First-principles data

1. Pd5Sn (Cmmm, no. 65), (010) surface plane, film thickness 11.4 Å: DFT (r2SCAN) specific surface energy 1.67 J/m^2